Computed values

hydrogenated amorphous silicon carbonitride (SiCN:H) with 39% H (modelled as Si36N22C28H54), reaction Si-N + H2S → Si-SH + H-N of one molecule with one Si-N bond, at one 1.75 Å bond picked as typical, with the attacked Si bonded to 1 N and 3 C, and the leaving N to 3 Si at angles of 119° and 143° to the bond, in the product | r2SCAN+rVV10 (remark: the glass is a bond-switching model) | Bader charge on the attacked Si atom: 2.64 e | AIM charge on the departing nitrogen atom: -2.00 e | atoms-in-molecules (AIM) net charge of the molecule's sulfur: -0.63 e | Bader charge on the transferred H atom: 0.44 e
amorphous Si2N2O, reaction Si-O + HBr → Si-Br + H-O of one molecule with one Si-O bond, at one 1.63 Å bond picked as typical, with the attacked Si bonded to 2 O and 2 N, and the leaving O to 2 Si at an angle of 135° to the bond, before the molecule comes | r2SCAN+rVV10 (remark: a learned potential made the glass) | Bader charge on the attacked Si atom: 3.20 e | AIM charge on the departing oxygen atom: -1.64 e
amorphous SiO2 with one OH group to six Si (modelled as Si36O75H6), reaction Si-O + H2O → Si-OH + H-O of one molecule with one Si-O bond, at one 1.64 Å bond picked for a low transition state, with the attacked Si bonded to 4 O, and the leaving O to 2 Si at an angle of 120° to the bond, before the molecule comes | r2SCAN+rVV10 (remark: the glass is a bond-switching model) | Bader charge on the attacked Si atom: 3.26 e | AIM charge on the departing oxygen atom: -1.62 e
SiBCN glass (H atomic fraction 8%, model stoichiometry Si28B24N54C8H10), reaction Si-C + H2 → Si-H + H-C of one molecule with one Si-C bond, at one 1.77 Å bond picked for a low transition state and for a low product, with the attacked Si bonded to 2 N and 1 C, and the leaving C to 1 B and 2 Si at angles of 110° and 117° to the bond, in the product | r2SCAN+rVV10 (remark: the glass is a bond-switching model; other bonds change too; the attacked bond doesn't fully break) | Bader charge on the attacked Si atom: 2.88 e | AIM charge on the departing carbon atom: -2.07 e | atoms-in-molecules (AIM) net charge of the molecule's attacking hydrogen: -0.66 e | Bader charge on the transferred H atom: 0.04 e
organosilicate glass (SiCOH) with two methyl groups to three Si (modelled as Si27C18O45H54), reaction Si-CH3 + HF → Si-F + CH4 of one molecule with one Si-CH3 bond, at one 1.83 Å bond picked for a low transition state, with the attacked Si bonded to 3 O and 1 C, and the leaving C to 3 H and 1 Si at angles of 109°, 110° and 113° to the bond, before the molecule comes | r2SCAN+rVV10 (remark: the glass is a bond-switching model) | Bader charge on the attacked Si atom: 3.16 e | AIM charge on the departing carbon atom: -0.79 e
hydrogen-free silicon oxycarbide glass with 9 atomic percent carbon (simulated as Si42C10O64), reaction Si-O + HF → Si-F + H-O of one molecule with one Si-O bond, product state for one representative 1.6 Å bond, attacked Si coordinated to 3 O and 1 C, leaving O coordinated to 2 Si at 131° to that bond | r2SCAN+rVV10 (remark: the glass is a bond-switching model; the attacked bond doesn't fully break) | Bader charge on the attacked Si atom: 3.16 e | AIM charge on the departing oxygen atom: -1.51 e | atoms-in-molecules (AIM) net charge of the molecule's fluorine: -0.87 e | Bader charge on the transferred H atom: 0.68 e
hydrogenated amorphous silicon, with 10% H (modelled as H12Si108), reaction Si-Si + NH3 → Si-NH2 + H-Si of one molecule with one Si-Si bond, at one 2.36 Å bond picked as typical, with the attacked Si bonded to 4 Si, and the leaving Si to 4 Si at angles of 88°, 102° and 111° to the bond, in the product | r2SCAN+rVV10 (remark: a learned potential made the glass; other bonds change too; the search may have missed a lower form) | Bader charge on the attacked Si atom: 0.77 e | AIM charge on the departing silicon atom: 0.40 e | atoms-in-molecules (AIM) net charge of the molecule's nitrogen: -1.68 e | Bader charge on the transferred H atom: -0.63 e
hydrogenated a-SiC containing 42 atom % H (Si40C44H60 supercell), reaction Si-H + NH3 → Si-NH2 + H2 of one molecule with one Si-H bond, at one 1.5 Å bond picked for a low transition state, with the attacked Si bonded to 1 H and 3 C, and the leaving H to 1 Si, at the transition state | r2SCAN+rVV10 (remark: the glass is a bond-switching model; other bonds change too) | Bader charge on the attacked Si atom: 2.79 e | AIM charge on the departing hydrogen atom: -0.68 e | atoms-in-molecules (AIM) net charge of the molecule's nitrogen: -1.44 e | Bader charge on the transferred H atom: 0.48 e
organosilicate glass (SiCOH) with CH3/Si = 1/3 (Si30C10O55H30 model), reaction Si-O + H2O → Si-OH + H-O of one molecule with one Si-O bond, at the saddle point for breaking a typical 1.6 Å bond between the Si under attack (4 O neighbors) and the leaving O (2 Si neighbors, bond angle 145°) | r2SCAN+rVV10 (remark: the glass is a bond-switching model) | Bader charge on the attacked Si atom: 3.27 e | AIM charge on the departing oxygen atom: -1.53 e | atoms-in-molecules (AIM) net charge of the molecule's oxygen: -1.42 e | Bader charge on the transferred H atom: 0.64 e
amorphous-phase MgSiO3, reaction Si-O + HF → Si-F + H-O of one molecule with one Si-O bond, at one 1.64 Å bond picked for a low transition state, with the attacked Si bonded to 4 O, and the leaving O to 1 Si and 2 Mg at angles of 125° and 141° to the bond, before the molecule comes | r2SCAN+rVV10 (remark: a learned potential made the glass) | Bader charge on the attacked Si atom: 3.22 e | AIM charge on the departing oxygen atom: -1.64 e
Si22C22O33H66 model of organosilicate glass (SiCOH) with a methyl-to-silicon ratio of 1, reaction Si-CH3 + H2 → Si-H + CH4 of one molecule with one Si-CH3 bond, TS for breaking one 1.85 Å Si-C bond singled out for low TS energy, attacked Si center bearing 2 O and 2 C, outgoing C attached to 3 H and 1 Si with its other bonds 111°, 111° and 113° from the one that breaks | r2SCAN+rVV10 (remark: the glass is a bond-switching model; other bonds change too) | Bader charge on the attacked Si atom: 3.05 e | AIM charge on the departing carbon atom: -0.45 e | atoms-in-molecules (AIM) net charge of the molecule's attacking hydrogen: -0.54 e | Bader charge on the transferred H atom: 0.12 e
amorphous fluorinated silicon oxide (SiOF) with 7 at.% fluorine (simulation cell Si36F8O68), reaction Si-F + H2O → Si-OH + HF of one molecule with one Si-F bond, at one 1.58 Å bond picked as typical, with the attacked Si bonded to F at 1.58, O at 1.60, O at 1.61 and O at 1.61 Å, and the leaving F to 1 Si, in the product | r2SCAN+rVV10 (remark: the glass is a bond-switching model) | Bader charge on the attacked Si atom: 3.26 e | atoms-in-molecules (AIM) net charge of the molecule's oxygen: -1.48 e
amorphous Al2SiO5, reaction Si-O + H2O → Si-OH + H-O of one molecule with one Si-O bond, at one 1.61 Å bond picked as typical, with the attacked Si bonded to 4 O, and the leaving O to 2 Si at an angle of 144° to the bond, with the molecule beside it, before it reacts | r2SCAN+rVV10 (remark: a learned potential made the glass; other bonds change too) | Bader charge on the attacked Si atom: 3.25 e | AIM charge on the departing oxygen atom: -1.64 e | atoms-in-molecules (AIM) net charge of the molecule's oxygen: -1.39 e | Bader charge on the transferred H atom: 0.68 e
amorphous SiOₓ with x = 1.75 (modelled as Si40O70), reaction Si-O + H2O → Si-OH + H-O of one molecule with one Si-O bond, at one 1.64 Å bond picked for a low transition state and for a low product, with the attacked Si bonded to 3 O and 1 Si, and the leaving O to 2 Si at an angle of 139° to the bond, before the molecule comes | r2SCAN+rVV10 (remark: the glass is a bond-switching model) | Bader charge on the attacked Si atom: 2.63 e | AIM charge on the departing oxygen atom: -1.63 e
amorphous SiO2 of ordinary density, built by bond switching, reaction Si-O + HF → Si-F + H-O of one molecule with one Si-O bond, at one 1.61 Å bond picked as typical, with the attacked Si bonded to 4 O, and the leaving O to 2 Si at an angle of 141° to the bond, in the product | r2SCAN+rVV10 (remark: the glass is a bond-switching model) | Bader charge on the attacked Si atom: 3.27 e | AIM charge on the departing oxygen atom: -1.46 e | atoms-in-molecules (AIM) net charge of the molecule's fluorine: -0.86 e | Bader charge on the transferred H atom: 0.67 e
carbon-bridged OSG (SiCOH) with bridging CH2:O = 1:3 (model Si32C16O48H32), reaction Si-C + NH3 → Si-NH2 + H-C of one molecule with one Si-C bond, one representative 1.87 Å Si–C bond, first shell of attacked Si: 2 O + 2 C, of leaving C: 2 H + 2 Si at 108°, 108° and 120° from the bond, values at the reaction saddle point | r2SCAN+rVV10 (remark: the glass is a bond-switching model) | Bader charge on the attacked Si atom: 3.07 e | AIM charge on the departing carbon atom: -1.24 e | atoms-in-molecules (AIM) net charge of the molecule's nitrogen: -1.48 e | Bader charge on the transferred H atom: 0.49 e
amorphous-phase Si4O5N2, reaction Si-N + HF → Si-F + H-N of one molecule with one Si-N bond, at one 1.73 Å bond picked as typical, with the attacked Si bonded to 2 O and 2 N, and the leaving N to 3 Si at angles of 131° and 131° to the bond, before the molecule comes | r2SCAN+rVV10 (remark: a learned potential made the glass) | Bader charge on the attacked Si atom: 3.19 e | AIM charge on the departing nitrogen atom: -2.29 e
amorphous SiOCN with 11% H (modelled as Si40O40N18C10H14), reaction Si-C + HF → Si-F + H-C of one molecule with one Si-C bond, at one 1.84 Å bond picked for a low transition state, with the attacked Si bonded to 2 O, 1 N and 1 C, and the leaving C to 4 Si at angles of 96°, 103° and 119° to the bond, at the transition state | r2SCAN+rVV10 (remark: the glass is a bond-switching model; other bonds change too; the highest of 2 saddles; the H passes by way of another atom; a higher saddle may lie on the way) | Bader charge on the attacked Si atom: 3.20 e | AIM charge on the departing carbon atom: -2.73 e | atoms-in-molecules (AIM) net charge of the molecule's fluorine: -0.85 e | Bader charge on the transferred H atom: 0.66 e
Si-rich a-SiN:H with 13 at.% H (Si52N56H16 model), reaction Si-Si + H2O → Si-OH + H-Si of one molecule with one Si-Si bond, at one 2.37 Å bond picked for a low product, with the attacked Si bonded to 3 N and 1 Si, and the leaving Si to 3 N and 1 Si at angles of 98°, 98° and 117° to the bond, before the molecule comes | r2SCAN+rVV10 (remark: the glass is a bond-switching model) | Bader charge on the attacked Si atom: 2.43 e | AIM charge on the departing silicon atom: 2.12 e
amorphous-phase Y2Si2O7, reaction Si-O + H2O → Si-OH + H-O of one molecule with one Si-O bond, at one 1.66 Å bond picked as typical, with the attacked Si bonded to 4 O, and the leaving O to 1 Si and 2 Y at angles of 99° and 126° to the bond, before the molecule comes | r2SCAN+rVV10 (remark: a learned potential made the glass) | Bader charge on the attacked Si atom: 3.21 e | AIM charge on the departing oxygen atom: -1.55 e
BPSG oxide with atomic ratios B/Si = 3/14 and P/Si = 2/14 (simulation cell Si28B6P4O75), reaction Si-O + HF → Si-F + H-O of one molecule with one Si-O bond, state: before adding the molecule, site: one bond picked for low E_TS, r = 1.63 Å, attacked Si coordination: 4 O, leaving O coordination: 2 Si at 126° to the bond | r2SCAN+rVV10 (remark: the glass is a bond-switching model) | Bader charge on the attacked Si atom: 3.27 e | AIM charge on the departing oxygen atom: -1.62 e
hydrogenated amorphous silicon nitride (SiN:H) with 20% H (modelled as Si44N62H26), reaction Si-N + H2 → Si-H + H-N of one molecule with one Si-N bond, at one 1.8 Å bond picked as typical, with the attacked Si bonded to 4 N, and the leaving N to 3 Si at angles of 113° and 140° to the bond, at the transition state | r2SCAN+rVV10 (remark: the glass is a bond-switching model) | Bader charge on the attacked Si atom: 3.04 e | AIM charge on the departing nitrogen atom: -2.12 e | atoms-in-molecules (AIM) net charge of the molecule's attacking hydrogen: -0.55 e | Bader charge on the transferred H atom: 0.37 e
Si44O66 model of amorphous SiOₓ with x = 1.5, reaction Si-O + H2O → Si-OH + H-O of one molecule with one Si-O bond, at the saddle point for breaking a typical 1.63 Å bond between the Si under attack (4 O neighbors) and the leaving O (2 Si neighbors, bond angle 156°) | r2SCAN+rVV10 (remark: the glass is a bond-switching model) | Bader charge on the attacked Si atom: 3.26 e | AIM charge on the departing oxygen atom: -1.54 e | atoms-in-molecules (AIM) net charge of the molecule's oxygen: -1.43 e | Bader charge on the transferred H atom: 0.66 e
a-SiCN:H (21 at.% H, Si46N32C26H28), reaction Si-C + NH3 → Si-NH2 + H-C of one molecule with one Si-C bond, at one 1.91 Å bond picked for a low product, with the attacked Si bonded to 2 N and 2 C, and the leaving C to 1 H and 3 Si at angles of 84°, 114° and 122° to the bond, in the product | r2SCAN+rVV10 (remark: the glass is a bond-switching model) | Bader charge on the attacked Si atom: 3.06 e | AIM charge on the departing carbon atom: -1.29 e | atoms-in-molecules (AIM) net charge of the molecule's nitrogen: -1.70 e | Bader charge on the transferred H atom: -0.09 e
amorphous HfSiO4, reaction Si-O + H2 → Si-H + H-O of one molecule with one Si-O bond, at one 1.59 Å bond picked for a low transition state, with the attacked Si bonded to 4 O, and the leaving O to 1 Si and 1 Hf at an angle of 103° to the bond, at the transition state | r2SCAN+rVV10 (remark: a learned potential made the glass; the attacked bond doesn't fully break) | Bader charge on the attacked Si atom: 3.21 e | AIM charge on the departing oxygen atom: -1.42 e | atoms-in-molecules (AIM) net charge of the molecule's attacking hydrogen: -0.53 e | Bader charge on the transferred H atom: 0.49 e
phosphosilicate glass (P/Si molar ratio 0.125, simulated as Si32P4O74), reaction Si-O + HCl → Si-Cl + H-O of one molecule with one Si-O bond, product state for one 1.63 Å Si–O bond chosen for a low-energy transition state, attacked Si bonded to 4 O, leaving O bonded to 2 Si with a bond angle of 137° | r2SCAN+rVV10 (remark: the glass is a bond-switching model) | Bader charge on the attacked Si atom: 3.19 e | AIM charge on the departing oxygen atom: -1.46 e | atoms-in-molecules (AIM) net charge of the molecule's chlorine: -0.75 e | Bader charge on the transferred H atom: 0.65 e
amorphous Zn2SiO4, reaction Si-O + H2O → Si-OH + H-O of one molecule with one Si-O bond, at one 1.65 Å bond picked as typical, with the attacked Si bonded to 4 O, and the leaving O to 1 Si and 2 Zn at angles of 117° and 134° to the bond, in the product | r2SCAN+rVV10 (remark: a learned potential made the glass; other bonds change too) | Bader charge on the attacked Si atom: 3.21 e | AIM charge on the departing oxygen atom: -1.28 e | atoms-in-molecules (AIM) net charge of the molecule's oxygen: -1.50 e | Bader charge on the transferred H atom: 0.64 e